First-principles data

formula, space group, system, functional, remark, result, measured
CdO, Fm-3m, -, DFT (PBE), -, lattice constant a 4.783 angstrom; ρ_calc 7.795 g/cc; average nearest-neighbour interatomic distance 2.391 angstrom; average distance d_avg from Cd to the 6 nearest atoms 2.391 angstrom, "a = 4.69 Å (sodium chloride structure, 298 K), density 8.11 g/cm³ (specific gravity)"
AgW₄, "I4/mmm, No. 139", -, MACE-MPA-0 (machine-learned potential), -, C44 85.74 GPa, -
InScN₂, -, "(11-20) film, t_film ≈ 8 Å, surface ∥ parent {110}_cubic, outermost N → As", rev-vdW-DF2, -, density of states within about 0.2 eV of the Fermi energy 0.370 states/eV per atom, -
AlPt (110) surface, "P4/mmm, No. 123", t_film = 9.0 Å, DFT (PBEsol), -, γ_surf 1.1 J/m^2, -
hexagonal diamond (carbon), -, "(0001) face, 8.3 Å thick hydrogen-passivated film", HSE06@PBE, -, calculated smallest direct gap 3.246 eV, "bulk C (diamond, Fd-3m): smallest direct gap 7.3 eV"
TiZrHfN₃, "P3m1, No. 156", "neutral N monovacancy (next to 3 Hf and 3 Zr), vs. pure elements, 24 atoms/cell", DFT (PBE), doubtful: it includes the strain energy of another functional's geometry, energy of formation 3.5 eV, -
MgZn2-type Mg₂Ba (101̄0) surface, -, t_film = 11.2 Å, AM05, doubtful: it includes the strain energy of another functional's geometry, γ_surf 0.7 J/m^2, -
GaIn₅As₃Sb₃, "Pm, No. 6", "neutral As monovacancy (site 1 of 3), supercell size: 24 atoms", DFT (PBEsol), -, mean outward relaxation of the nearest neighbours around the defect -0.209 angstrom; largest displacement magnitude among host-lattice atoms 0.860 angstrom, -
Cd₂SSe (100) surface, "Pmn2₁, No. 31", t_film = 4.2 Å, DFT-LDA, -, average nearest-neighbour interatomic distance 2.453 angstrom; slab thickness d between the centres of the outermost atoms 2.687 angstrom; minimum interatomic distance 2.419 angstrom, -
Zr4Se3S5, P1, -, r2SCAN meta-GGA, -, maximum phonon frequency at Γ (simulation cell) 374.8 1/cm; ΔH_mix relative to ZrS₂ (P21/c) and ZrSe₂ (P21/c) 17.27 meV per atom; hole eff. mass (directional harmonic avg.) 0.434 m₀, -
TiWO₄, "P4̄2₁m, No. 113", "neutral Ti on the W site, supercell size: 24 atoms", DFT (PBEsol), -, mean outward relaxation of the nearest neighbours around the defect 0.014 angstrom; largest displacement magnitude among host-lattice atoms 0.122 angstrom, -
bcc indium metal, -, "substitutional Hg dopant, 1 in every 32 substituted", SevenNet-0 (machine-learned potential), -, substitution energy 0.0 eV, -